Simulation summary

At the r²SCAN level, Al2Cu (P-3m1) shows an electronic DOS in a window of about ±0.2 eV centered on the Fermi energy of 0.230 states/eV per atom.